DFT results

carborundum (space group P63mc), As_Si at a 90° Si-core Shockley partial on the (0001) basal plane, 4H polytype, Burgers vector 1/3⟨1-100⟩, line along ⟨11-20⟩, glide plane (0001), core structure: glide set, with the single-period reconstruction, one defect per 12.3 Å of line | DFT-r2SCAN (remark: not checked against measurements) | transition level above the bulk valence band (+1/0, at the core) 1.36 eV | transition level above the bulk valence band (0/-1, at the core) 1.62 eV